Formula & Symmetry & Case & Theory & Remark & Result \\
\hline
clean Cu(100) & - & ordered monolayer of the thiol C6H5F9S (R-SH → RS* + ½ H2, R = 1H,1H,2H,2H-perfluorohexyl), 1-molecule cell, 3.16 molecules/nm² & r²SCAN+rVV10 on rev-vdW-DF2 geometries & this kind of calculation missed its lab check; without the metal adatoms that real thiolates bind; such changes were mostly too negative & ΔWF upon coating 0.07 eV \\
Sn monomer on monolayer MoTe$_{2}$ & - & - & r²SCAN+rVV10 & this method missed its lab check on barriers; a lower route may have been missed; functionals disagree on its spin & lowest hopping diffusion barrier 0.141 eV \\
ferroelectric orthorhombic HfO$_{2}$ & - & complex of Hf-site La and an O-site vacancy, ground-state configuration in each charge state & HSE06 hybrid DFT & not checked against measurements & Ω$_{rel}$ at q = 0 8.8 Å³ \\
amorphous In-Ga-Zn oxide (In:Ga:Zn = 1:4:1) & - & O atom (bonded to 4 Ga at 1.86 to 2.27 Å), defect-free, quenched sample 4 & r²SCAN with semicore states & such values missed their lab check; a learned potential made the glass & C_Q (e²qQ/h) of ¹⁷O -3.49 MHz \\
clean Al(111) & - & ordered monolayer of C6H6O (R-OH → RO* + ½ H2, R = phenyl), 2-molecule cell, 4.84 molecules/nm² & optB88-vdW on rev-vdW-DF2 geometries & not checked against measurements; noisy by about 0.05 eV & work function of the surface without the monolayer 4.21 eV \\
tetragonal Al3 Ru2 & I4/mmm & free-standing 1.09 nm diameter [110] nanowire, modeled as a periodic Al$_{18}$Ru$_{12}$ cell of 30 atoms & RPBE on rescaled r²SCAN geometries & functionals differ widely on its moments; its moments gain little, and may vanish with more k-points & N(E$_{F}$) 0.579 states/(eV atom) \\
amorphous Al$_{2}$O$_{3}$ surface at a coverage of 7.2 OH per nm² & - & O atom (bonded to H and P; accepting an H bond from O, donating an H bond to O) of intact adsorbed BuPO3H2, coverage 0.45 × 10¹⁴ cm⁻² & r²SCAN ΔSCF on r²SCAN+rVV10 geometries & not checked against measurements; one small patch, and a learned potential made the glass; the surface is metastable, as it has a lower form & core-level O 1s binding-energy shift (relative to O bonded to H and P in gaseous BuPO3H2) -1.06 eV; initial-state part of the O 1s shift (relative to O bonded to H and P in gaseous BuPO3H2) 0.27 eV; final-state (screening) part of the O 1s shift (relative to O bonded to H and P in gaseous BuPO3H2) -1.33 eV \\
one indium atom adsorbed on a 1T-phase HfS$_{2}$ monolayer & - & - & r²SCAN+rVV10 & this method missed its lab check on metal adatoms; may depend on the cell and k-mesh & adsorption energy relative to the free atom (negative = bound) -2.263 eV \\